DFT results

- thermal atomic layer deposition of TaSi2 from TaF5 followed by Si2H6 on the Si-terminated TaSi2(10-12) surface, doses: 10 Pa for 2 s then 100 Pa for 10 s, with 5 s purges: a mean-field microkinetic model on rev-vdW-DF2 (worse than guessing on published processes) (remark: this model missed its lab check; some by-products' volatility is assumed; saturation is unsure, as dense layers rebuild the surface; rests on which adsorbates are assumed to crowd each other; a dose's limit may be the assumed depth at some temperatures) lower limit of the ALD temperature window (scanned from 50 to 400 °C) 150 °C, ALD window upper limit (scan range 50–400 °C) 400 °C
- thermal ALD of Ir on Ir(111) from Ir(CH2CHCH2)3, then H2O2, doses: 10 Pa for 2 s then 100 Pa for 10 s, with 5 s purges: a mean-field microkinetic model on r2SCAN+rVV10//rev-vdW-DF2 (worse than guessing on published processes) (remark: this model missed its lab check; the precursor already loosens a ligand as it lands; the model has no sink for the precursor's carbon, so any that stays limits growth) lower limit of the ALD temperature window (scanned from 50 to 400 °C) 200 °C